Compound; Space group; Case; Functional; Remark; Result; experimental value
ZnTe; F-43m, #216; -; GGA-PBEsol; -; "theoretical widest gap near the Fermi level 0.994 eV; theoretical gap between filled and empty levels 0.994 eV"; band gap = 2.2 eV (approximate)
TiVSi4; P2/c, #13; -; r²SCAN; doubtful: it includes the strain energy of another functional's geometry; formation energy -0.5 eV/atom; -
WTiTeSe3; -; sheet; WC; -; formation energy -0.6 eV/atom; -
MgZnSn2O6; R3; -; GGA-PBEsol; -; "hole mass (harmonic mean over directions) 2.028 m_e; shear modulus (Hill average) 63.50 GPa; Young's modulus (Hill average) 167.7 GPa; elastic constant C11 289.2 GPa; elastic constant C12 135.8 GPa; elastic constant C13 89.64 GPa"; -
NbWS4; Cm, #8; two-dimensional (2D) nanosheet, 1 layer thick; PBE+D3(BJ); -; formation energy -0.9 eV/atom; -
BiSbBr6; C2, #5; -; LDA; -; mean electron effective mass 0.57 m_e; -
CoRhAl; P3m1, #156; (11-20) surface plane, 4.0 Å thick film; GGA-PBEsol; -; "mean distance to the nearest neighbour 2.432 Å; distance between the film's outermost nuclei 2.851 Å; shortest distance between two atoms 2.204 Å"; -
Nb4S3Se4Te; Cm, #8; -; rev-vdW-DF2; -; density of states within about 0.4 eV of the Fermi level 0.743 states/eV per atom; -